First-principles data

Compound; Space group; System; Theory; Long-wave refractive index by independent particles with spin-orbit coupling; Long-wave birefringence by independent particles with spin-orbit coupling
Sr4Al6O12Te; I-43m; gap: HSE06, wavelength: 589, thickness: 500; r2SCAN with spin-orbit coupling, by independent particles and with the shift to HSE06's gap, at long wavelengths; 1.72; 0.000
CsRbBr6; I422; gap: HSE06, wavelength: 589, thickness: 500; r2SCAN with spin-orbit coupling, by independent particles and with the shift to HSE06's gap, at long wavelengths; 2.10; 0.741
Sr2Sb2O2Se3; C2/c; gap: HSE06, wavelength: 589, thickness: 500; r2SCAN with spin-orbit coupling, by independent particles and with the shift to HSE06's gap, at long wavelengths; 3.04; 1.168
rhombohedral Ba2BiTaO6; -; gap: HSE06, wavelength: 589, thickness: 500; PBE with spin-orbit coupling, by independent particles and with the shift to HSE06's gap, at long wavelengths; 2.31; 0.022
HgAsO3; P-31m; gap: HSE06, wavelength: 589, thickness: 500; r2SCAN with spin-orbit coupling, by independent particles and with the shift to HSE06's gap, at long wavelengths; 2.01; 0.247
RaTeI; P4bm; gap: HSE06, wavelength: 589, thickness: 500; r2SCAN with spin-orbit coupling, by independent particles and with the shift to HSE06's gap, at long wavelengths; 2.75; 0.749
LuWSe2Br3; P3; gap: HSE06, wavelength: 589, thickness: 500; r2SCAN with spin-orbit coupling, by independent particles and with the shift to HSE06's gap, at long wavelengths; 2.52; 0.388
Hg3Ta2O2F8; P1; gap: HSE06, wavelength: 589, thickness: 500; r2SCAN with spin-orbit coupling, by independent particles and with the shift to HSE06's gap, at long wavelengths; 2.12; 0.832
K3CuAu2As2; C2/m; gap: HSE06, wavelength: 589, thickness: 500; r2SCAN with spin-orbit coupling, by independent particles and with the shift to HSE06's gap, at long wavelengths; 2.94; 0.446
Ge2As2Se5; P-3m1; gap: HSE06, wavelength: 589, thickness: 500; r2SCAN with spin-orbit coupling, by independent particles and with the shift to HSE06's gap, at long wavelengths; 6.21; 0.538
Li11Ta3O9F4; Cm; gap: HSE06, wavelength: 589, thickness: 500; r2SCAN with spin-orbit coupling, by independent particles and with the shift to HSE06's gap, at long wavelengths; 2.00; 0.315
Mg2WTe2Cl4; P3m1; gap: HSE06, wavelength: 589, thickness: 500; r2SCAN with spin-orbit coupling, by independent particles and with the shift to HSE06's gap, at long wavelengths; 2.65; 0.578
AlWO4; C2/m; gap: HSE06, wavelength: 589, thickness: 500; r2SCAN with spin-orbit coupling, by independent particles and with the shift to HSE06's gap, at long wavelengths; 2.32; 0.441
InTe; P63/mmc; gap: HSE06, wavelength: 589, thickness: 500; r2SCAN with spin-orbit coupling, by independent particles and with the shift to HSE06's gap, at long wavelengths; 3.05; 0.133
Sr3SnTe4; I4/mmm; gap: HSE06, wavelength: 589, thickness: 500; r2SCAN with spin-orbit coupling, by independent particles and with the shift to HSE06's gap, at long wavelengths; 3.06; 0.478